Computed values

Task: estimate the r2SCAN result for Sc2Mn5 (space group C2).
Answer: mass density 5.13 g cm⁻³, E_hull (compound itself excluded from the hull) 19 meV per atom, cohesive energy per atom 3.56 eV atom⁻¹ and total density of states (TDOS) at EF 0.54 per eV per atom

Q: What does r2SCAN+rVV10 give for monoclinic Zn₃NiS₅ (zinc nickel sulfide) (space group P2₁)?
A: The mass density is 4.26 g cm⁻³, the E_hull (compound itself excluded from the hull) is 108 meV per atom and the cohesive energy per atom is 3.51 eV atom⁻¹.

Task: estimate the r2SCAN result for hexagonal SrPdSc₂O₆ (strontium palladium scandium oxide) (space group P6₃/mcm).
Answer: mass density 4.23 g cm⁻³ and cohesive energy per atom 5.81 eV atom⁻¹

Q: What does r2SCAN+U give for monoclinic Mn₂TiTcO₆ (manganese titanium technetium oxide) (space group Pc)?
A: The mass density is 5.35 g cm⁻³ and the E_hull (compound itself excluded from the hull) is 33 meV per atom.

Task: estimate the r2SCAN+rVV10 result for triclinic NbBiSbSe₆ (space group P1).
Answer: mass density 6.18 g cm⁻³, E_hull (compound itself excluded from the hull) 51 meV per atom, cohesive energy per atom 3.65 eV atom⁻¹ and total density of states (TDOS) at EF 0.15 per eV per atom

Task: estimate the r2SCAN result for Ru3Au5 (space group C2/m).
Answer: mass density 16.66 g cm⁻³, E_hull (compound itself excluded from the hull) 40 meV per atom, cohesive energy per atom 4.46 eV atom⁻¹ and total density of states (TDOS) at EF 0.49 per eV per atom

Task: estimate the r2SCAN+U result for monoclinic CrBF₅ (space group C2/c).
Answer: mass density 2.73 g cm⁻³ and E_hull (compound itself excluded from the hull) -4 meV per atom

Task: estimate the r2SCAN+D4 result for monoclinic Bi₂ZnTiO₆ (bismuth zinc titanium oxide) (space group P2).
Answer: mass density 5.51 g cm⁻³ and E_hull (compound itself excluded from the hull) 220 meV per atom

Task: estimate the r2SCAN result for tetragonal Sc₂W intermetallic (space group I4/mmm).
Answer: mass density 7.15 g cm⁻³, E_hull (compound itself excluded from the hull) 363 meV per atom, cohesive energy per atom 4.98 eV atom⁻¹ and total density of states (TDOS) at EF 1.41 per eV per atom

Task: estimate the r2SCAN result for Li4V3Mo5N12 (space group P321).
Answer: mass density 6.28 g cm⁻³, E_hull (compound itself excluded from the hull) 58 meV per atom, cohesive energy per atom 5.34 eV atom⁻¹ and total density of states (TDOS) at EF 0.17 per eV per atom

Q: What does PBEsol give for rhombohedral Ta₂AsTe₂ (space group R3̄m)?
A: The mass density is 9.70 g cm⁻³, the E_hull (compound itself excluded from the hull) is 185 meV per atom and the total density of states (TDOS) at EF is 0.51 per eV per atom.

Task: estimate the r2SCAN result for orthorhombic Zn₂Al₂O₅ (zinc aluminum oxide) (space group Pmc2₁).
Answer: mass density 4.85 g cm⁻³, E_hull (compound itself excluded from the hull) 79 meV per atom and cohesive energy per atom 5.24 eV atom⁻¹